hybrid DFT (HSE06) run on CdNaF3 in R3c, -2% [11-20] uniaxial strain finished: calculated smallest direct gap = 5.528 eV, median energy of the optical transitions = 15.11 eV, energy relative to the unstrained cell = 1.085 meV/atom, uniaxial stress, positive in tension = -1.064 GPa
hybrid DFT (HSE06) run on MgEuSb in I4/mmm (remark: doubtful: it includes the strain energy of another functional's geometry) finished: energy of formation = -0.86 eV/atom
PET-OMAD-S (machine-learned potential) run on Zr5TaGe4 in P4/m, -1% biaxial strain in the (001) plane finished: volume = 18.2 Å³/atom
PET-OMat-S (machine-learned potential) run on FeK2Se2 in Ibam finished: bulk modulus = 20 GPa
DFT-PBEsol run on ZnCdSn2Se4 in I-42m finished: volume = 30.5 Å³/atom
OFR2 run on Ga2InY2As5 in I4mm finished: energy of formation = -0.64 eV/atom
hybrid DFT (HSE06) run on InNa2H5 in P4/mmm finished: mean electron mass = 0.38 m_e
GFN1-xTB (tight binding) run on germanium carbide (GeC) in P3m1, (0001) plane strained biaxially by -3% (remark: doubtful: it relaxed to a cell whose proportions differ from the given one's by over 8%) finished: volume = 12.6 Å³/atom
DFT-PBEsol run on CoPd4RuSi3 in Amm2 finished: lowest optical phonon at the zone centre (negative if imaginary) = 72.82 cm⁻¹
r2SCAN+rVV10 run on GeSeTe in P21/m finished: density of states within about 0.2 eV of the Fermi level = 0.058 states/eV per atom
vdW-DF-cx run on CuInSn2O6 in R3, +1% uniaxial strain along [11-20] finished: calculated band gap = 0.00 eV
LAK run on Y3Se2 in R-3m, on the lattice of In3Se2 finished: density of states within about 0.2 eV of the Fermi level = 0.762 states/eV per atom